Simulation summary

| Formula | Case | Method | Remark | Result |
|---|---|---|---|---|
| α-cristobalite SiO2(101) with a single-silanol density of 4.9 nm⁻² | gain peak (mostly the symmetric C-H stretch of CH3 bonded to N) in the infrared difference spectrum (after less before, reacting groups only, field normal to the surface, 20 cm-1 line width) of the step O-H* + Hf(NEtMe)4 → O-Hf(NEtMe)3* + HNEtMe, slab model with a cell area of 1.6 nm² | r2SCAN+rVV10 | such values missed their lab check in r2SCAN+rVV10; the product may have lower forms | harmonic vibrational wavenumber ν̃ 2927 cm⁻¹ |
| Si | N-O pair (N_i–O_i), charge -1, Cs symmetry, local vibrational mode: the 3rd highest of 5, mainly a stretch of Si-N | RPBE at r2SCAN's lattice | - | harmonic mode frequency ω (64-site supercell, Brillouin zone sampled at one point) 762 cm⁻¹ |